formula  method  C-H distance in the transition state (breaking bond) [Å]  magnitude of the transition state's imaginary frequency (rigid slab) [cm-1]  net Bader charge on the adsorbate in the transition state [e]  zero-point correction to the forward barrier [eV]
the reaction CH3C(CH3)CH3* → CH3C(CH2)CH3* + H* on Ru(10-11)  rev-vdW-DF2  1.42  604  -0.11  -0.11